Computed values

Al2InP3 [Cc, monoclinic] was studied in HSE, where its calculated least direct gap equals 2.50 eV and its calculated band gap with spin-orbit coupling equals 2.29 eV.